* monoclinic GaGe$_3$Y$_5$ (space group Cm): N12 (remark: doubtful: it includes the strain energy of another functional's geometry) alloy formation enthalpy from the C2/m parent compounds Y$_5$Ga$_4$ and Y$_5$Ge$_4$ -20.25 meV/atom
* monoclinic BrCsHgI$_2$ (space group P2$_1$/m): SevenNet-0 (machine-learned potential) (remark: doubtful: it relaxed to a cell whose proportions differ from the given one's by over 8%) volume per atom 52.9 Å3/atom
* orthorhombic Al$_3$Y$_3$Zn$_2$ (space group Cmcm), neutral Y vacancy (next to 5 Al, 6 Y and 4 Zn), periodic cell with 48 atoms: r2SCAN DOS within ~0.4 eV of E$_F$ 0.572 states/eV per atom
* tetragonal Cd$_3$Se$_4$Sn (space group I$\bar{4}$2m): r2SCAN calculated width of the largest electronic gap close to E$_F$ 1.246 eV, calculated energy gap between occupied and unoccupied states 1.246 eV
* tetragonal Cr$_8$Mo (space group I4/mmm), (101) surface, 5.4 Å slab: PBEsol DOS within ~0.2 eV of E$_F$ 1.373 states/eV per atom
* monoclinic B$_2$Ba$_2$ClO$_6$Y (space group P2$_1$/m), neutral O vacancy (site 3 of 4), periodic cell with 48 atoms: GW (G₀W₀@r2SCAN) (remark: doubtful) calculated width of the largest electronic gap close to E$_F$ 3.922 eV
* tetragonal AlPd$_9$Zr$_2$ (space group P4/mmm), Hf-for-Zr substitution, substituted fraction x = 1/4: r2SCAN+SOC DOS within ~0.4 eV of E$_F$ 0.309 states/eV per atom
* monoclinic Al$_6$Co$_5$Ni (space group P2/m), (100) surface, 18.0 Å slab: HSE06 vacuum work function 4.90 eV
* Se$_6$VZr$_2$, neutral vanadium-on-Zr antisite defect in a sheet, periodic cell with 36 atoms: HSE06 (remark: doubtful: the cells may be in different spin or electronic states, so their differences needn't come from the stated change) DOS within ~0.4 eV of E$_F$ 0.183 states/eV per atom, electron spin polarization in an energy window around E$_F$ 41.19 %, total spin magnetic moment of the cell 5.619 μ_B, largest on-site spin moment 1.799 μ_B
* tetragonal LaPd$_2$Sc (space group P4/mmm), (110) surface, 11.9 Å slab: HSE06 DOS within ~0.2 eV of E$_F$ 0.639 states/eV per atom
* TiTaCr4 (space group F-43m), neutral Ti vacancy, 24-atom cell: r2SCAN DOS within ~0.4 eV of E$_F$ 0.728 states/eV per atom
* orthorhombic BiNi$_2$Y$_5$ (space group Fmmm), neutral Ni-on-Y antisite defect (14-fold site), 32 atoms per supercell, pure elements as reference: HSE06 (remark: doubtful: it includes the strain energy of another functional's geometry) formation enthalpy 0.03 eV